DFT results

formula; space group; case; method; calculated band gap [eV]
lithium sulphide; Fm-3m, no. 225; at 4 GPa; GW (G0W0 from PBE); 4.93